compound	space group	functional	result
CdInON	Pca21	HSE06 hybrid DFT	calculated smallest direct band-gap energy Eg,dir 0.68 eV; calculated energy gap including spin-orbit interaction 0.68 eV
KCuTe2	P42/ncm	HSE06 hybrid DFT	calculated smallest direct band-gap energy Eg,dir 1.32 eV; calculated energy gap including spin-orbit interaction 1.10 eV
Ca2AlF7	Pnma	HSE06 hybrid DFT	calculated smallest direct band-gap energy Eg,dir 9.60 eV
Ga2Te3	Cc	HSE06 hybrid DFT	calculated smallest direct band-gap energy Eg,dir 1.51 eV
Li5YS4	Immm	HSE06 hybrid DFT	calculated smallest direct band-gap energy Eg,dir 3.50 eV; calculated energy gap including spin-orbit interaction 3.40 eV
Ba2GeTe2Se2	P21/m	HSE06 hybrid DFT	calculated smallest direct band-gap energy Eg,dir 1.64 eV; calculated energy gap including spin-orbit interaction 1.50 eV
Ca3Sn2O7	Cmc21	HSE06 hybrid DFT	calculated smallest direct band-gap energy Eg,dir 4.56 eV
Mg2HgTe3	Cc	HSE06 hybrid DFT	calculated smallest direct band-gap energy Eg,dir 2.02 eV; calculated energy gap including spin-orbit interaction 1.74 eV; calculated density 5.10 g/cm³; E_hull (compound itself excluded from the hull) 9 meV/atom